Calculated properties

the conversion of surface-bound MoO2F2 and BH2 into surface-bound MoO2F and BH2F on Mo(110) was studied in optB88-vdW//rev-vdW-DF2 (remark: the same calculation in rev-vdW-DF2 missed its lab check; the saddle is only one stage's, and another may be higher; DFT didn't follow the whole path), where its activation barrier from the separately adsorbed reactants equals 0.75 eV.

*CCH2CHC + *O → *CCHCHC + *OH on Rh(211) was studied in r²SCAN+rVV10//rev-vdW-DF2 (remark: the same calculation in rev-vdW-DF2 missed its lab check; the slab's lower magnetic state isn't used), where its activation barrier from the separately adsorbed reactants equals 0.93 eV.

Within RPBE//rev-vdW-DF2, cyclo[C(C(CH)(CH2))CCHC(CH2)CHCH]_ad + O_ad → cyclo[C(C(C)(CH2))CCHC(CH2)CHCH]_ad + OH_ad on the (10-15) surface of Ru is found to have an activation barrier from the separately adsorbed reactants of 1.71 eV.

*IrCl3 + *Si → *IrCl2 + *SiCl on Ir(111) was studied in RPBE//rev-vdW-DF2 (remark: the barrier may be too low, as DFT didn't follow the whole path; a lower minimum lies just before the saddle), where its activation barrier from the separately adsorbed reactants equals 0.05 eV.

Within rev-vdW-DF2, the surface reaction NH3(ads) + O(ads) → NH2(ads) + OH(ads) on γ-TiAl(110), Al-terminated (remark: this method missed its lab check; the surface itself rearranges; a lower minimum lies just before the saddle) is found to have an activation barrier from the separately adsorbed reactants of 1.20 eV.